{"formula": "KIn3S4", "sg": "I422", "xc": "HSE06, on r2SCAN+rVV10's cells", "dE_g/dP (HSE06) [meV per GPa]": -156.0}